Calculated properties

Compound & Symmetry & Method & Formation energy per atom [eV per atom] \\
\hline
triclinic Cr$_{4}$(P$_{4}$O$_{13}$)(PO$_{4}$)(P$_{2}$O$_{7}$) & P$\bar{1}$, triclinic & r2SCAN+U & -2.40 \\